Simulation summary

r2SCAN run on tetragonal WMoPt₂ (space group No. 123) finished: density of states within about 0.2 eV of the Fermi level = 0.782 states/eV per atom, mean Fermi velocity = 4.346 10⁵ m/s, Drude plasma energy (mean over directions) = 6.265 eV, Drude plasma energy (in the basal plane) = 6.686 eV, Drude plasma energy (along c) = 5.324 eV, resistivity times mean free path, ρλ (mean over directions) = 7.935 10⁻¹⁶ Ω m²
HISS+SOC run on orthorhombic La₂GaSi₃ (space group No. 25), same cell size and shape as Sr₂GaSi₃ finished: density of states within about 0.2 eV of the Fermi level = 0.492 states/eV per atom
r2SCAN run on monoclinic Al₄Se₃O₂ (space group No. 12) finished: density of states within about 0.2 eV of the Fermi level = 0.194 states/eV per atom
MS0 run on hexagonal TiAs (space group No. 194), +4.5% strain applied along the [11-20] axis finished: density of states within about 0.2 eV of the Fermi level = 0.458 states/eV per atom, energy relative to the unstrained cell = 15.21 meV/atom, uniaxial stress, positive in tension = 6.319 GPa
optPBE-vdW run on orthorhombic TaNb₃AsBi₃ (space group No. 25), -1.2% strain applied along the [010] axis finished: density of states within about 0.2 eV of the Fermi level = 0.309 states/eV per atom, energy relative to the unstrained cell = 0.952 meV/atom, uniaxial stress, positive in tension = -1.097 GPa
AM05 run on Zr2CoSi2 (space group C2/m) finished: density of states within about 0.2 eV of the Fermi level = 0.718 states/eV per atom
r2SCAN run on tetragonal MgCu₂SnSe₄ (space group No. 111) finished: density of states within about 0.2 eV of the Fermi level = 0.115 states/eV per atom
HSE06 run on tetragonal CaPdRuGe₂ (space group No. 119) finished: density of states within about 0.2 eV of the Fermi level = 0.239 states/eV per atom, shear modulus (Hill average) = 64.49 GPa, Young's modulus (Hill average) = 162.2 GPa, elastic constant C11 = 202.1 GPa, elastic constant C12 = 80.62 GPa, elastic constant C13 = 67.49 GPa
PBEsol run on tetragonal RuPt (space group No. 123) finished: density of states within about 0.2 eV of the Fermi level = 1.337 states/eV per atom, mean Fermi velocity = 4.848 10⁵ m/s
TASK run on rhombohedral InB₄N₂As₃ (space group No. 160) finished: density of states within about 0.2 eV of the Fermi level = 0.116 states/eV per atom
LDA run on tetragonal FePtAl₂ (space group No. 123) finished: density of states within about 0.2 eV of the Fermi level = 0.237 states/eV per atom, mean Fermi velocity = 5.291 10⁵ m/s
LDA run on trigonal ZrNb₃C₂P₂ (space group No. 156) finished: density of states within about 0.2 eV of the Fermi level = 0.253 states/eV per atom